DFT results

crystal; theory; remark; ΔE_hop, easy direction [eV]
V adatom on Mo(110); RPBE; "the same calculation in r2SCAN+rVV10 missed its lab check on barriers; functionals disagree on its spin"; 0.399